Simulation summary

According to r²SCAN, NbNiSn(110) surface (F-43m) (6.3-Å-thick slab) has a mean distance to the nearest neighbour of 2.537 Å, a distance between the film's outermost nuclei of 4.625 Å and a shortest distance between two atoms of 2.457 Å. At the GGA-PBEsol level, Sc4O5(001) surface (I4/m) (6.5-Å-thick slab) shows a density of states within about 0.2 eV of the Fermi level of 0.321 states/eV per atom. According to GGA-PBEsol, TaMoSi(001) surface (Pnma) (8.0-Å-thick slab) has a surface energy of 2.6 J/m2. At the HSE level, Ti2ZnO(001) surface (Cmcm) (4.1-Å-thick slab) (remark: doubtful: it includes the strain energy of another functional's geometry) shows a surface energy of 1.3 J/m2. According to r2SCAN+D3(BJ), Vac_Te (q = 0) in TeOSe (P2_1/m) (24-atom cell, chemical potentials of the pure elements) (remark: doubtful: the cell's symmetry or starting geometry may have kept it from a lower structure) has a defect formation energy of 2.7 eV. At the GGA-PBEsol level, Sc2InGa2N5(001) surface (C2/m) (9.9-Å-thick slab) shows a surface energy of 1.9 J/m2. According to LDA, Ba4GeTeIBr (P2/m) (remark: doubtful: it includes the strain energy of another functional's geometry) has an energy of formation of -1.5 eV/atom. According to HSE, a (100) slab of BaSrAu4 (approximately 7 Å in thickness, {11-20}-oriented in the parent hexagonal frame, copper in place of the outermost gold) has a work function of 2.9 eV. At the GGA-PBEsol level, the (101) surface of SrRh2As2 (I4/mmm) (19.1 Å film) shows a surface energy of 1.0 J/m2. At the PET-OMAD-S (machine-learned potential) level, TiPdZnAl (F-43m) shows an energy of formation of -0.5 eV/atom. At the PET-OMat-S (machine-learned potential) level, Vac_N (q = 0) (site 1 of 3) in Ga2AlN3 (Cc) (36-atom cell, chemical potentials of the pure elements) shows a defect formation energy of 3.7 eV. According to r2SCANh, U3Pd3Sb4 (I-43d) has a calculated widest gap near the Fermi level of 0.590 eV, a calculated gap between filled and empty levels of 0.590 eV and a largest spin moment on one atom of 2.102 μB. At the HSE level, the (10-10) surface of layered LiMoO2 (R-3m) (4.8 Å film) shows a calculated band gap of 0.0 eV. According to r²SCAN, the (010) surface of Ba2GeO2S2 (P21/m) (6.1 Å film) has an ionization energy of 5.6 eV. According to r2SCAN+D3(BJ), Se_In (q = 0) (site 1 of 3) in a sheet of In7GaSe8 (32-site supercell) has a calculated widest gap near the Fermi level of 0.914 eV and a calculated gap between filled and empty levels of 0.693 eV. At the r²SCAN level, Sr2Pd3ZnSi4 (P-4m2) shows a density of states within about 0.4 eV of the Fermi level of 0.382 states/eV per atom. At the r²SCAN level, LaPd5Ag2(100) surface (I4/mmm) (4.2-Å-thick slab) shows a density of states within about 0.2 eV of the Fermi level of 0.359 states/eV per atom. According to WC, a neutral Mn-on-Cu antisite (site 1 of 2) in MnAuCu6 (P-6m2) (24-atom cell, from the pure elements) (remark: not the ground state; doubtful: it includes the strain energy of another functional's geometry) has a defect formation energy of 0.4 eV. According to r2SCAN+rVV10, SrGaAlSe4(101) surface (P4/nbm) (9.6-Å-thick slab) has an ionization energy of 6.0 eV. At the MACE-MPA-0 (machine-learned potential) level, Vac_Nb (q = 0) (next to 3 Mo, 6 Nb, 1 Ta and 4 W) in TaNb3W3Mo (R3m) (32-atom cell, chemical potentials of the pure elements) shows a defect formation energy of 3.7 eV. At the sX-LDA level, Hg4SSe2Te (I-42m) shows a calculated gap between filled and empty levels of 0.000 eV. At the r²SCAN level, Vac_Os (q = 0) in Li4OsH6 (R-3c) (44-site supercell) shows a mean outward shift of the defect site's first shell of neighbours of 0.245 Å and a largest shift of a host atom of 0.329 Å. According to r²SCAN, a sheet of WSnS2Te2 (Cm) (3 layers) (remark: doubtful) has a work function of 5.4 eV. At the r²SCAN level, HfTaW2Si2(110) surface (Fmm2) (4.4-Å-thick slab) shows a surface energy of 2.2 J/m2.